Simulation summary

r²SCAN gives a (101)-oriented surface of ZrHfP (space group Pnma) (remark: on (101), next to Zr) a barrier to splitting adsorbed H2 in r2SCAN of 0.06 eV and a transition-state energy for splitting H2 in r2SCAN of -0.35 eV.
r²SCAN gives the (10-14) surface of Hf2CN (space group R-3m) (remark: on (10−14), next to C and Hf) a barrier to splitting adsorbed H2 in r2SCAN of 0.51 eV, a barrier to splitting gaseous H2 in r2SCAN of 0.36 eV, an energy of H2's fragments side by side in r2SCAN of 0.02 eV and a transition-state energy for splitting H2 in r2SCAN of 0.36 eV.
r²SCAN predicts that a (001)-oriented surface of ordered Bi2Se0.5S2.5 (space group C2/m) (remark: on (001), next to Bi and S) has a barrier to splitting adsorbed H2 in r2SCAN of 0.85 eV, a barrier to splitting gaseous H2 in r2SCAN of 0.791 eV, an energy of H2's fragments side by side in r2SCAN of 0.35 eV and a transition-state energy for splitting H2 in r2SCAN of 0.79 eV.
r²SCAN gives the (102) surface of ZnGa2SiAs4 (space group I-42m) (remark: on (102), next to As and Ga) a barrier to splitting adsorbed H2 in r2SCAN of 0.60 eV, a barrier to splitting gaseous H2 in r2SCAN of 0.544 eV, an energy of H2's fragments side by side in r2SCAN of -0.33 eV and a transition-state energy for splitting H2 in r2SCAN of 0.54 eV.